Calculated properties

formula; system; method; remark; min. E_seg, E(most stable segregation site) − E(most stable site in bulk Ru) [eV]
Al at the (101̄2)[12̄10] symmetric tilt grain boundary in hcp Ru; solute coverage 1.46 atoms/nm²; DFT-PBEsol; the same calculation in r2SCAN missed its lab check; -0.61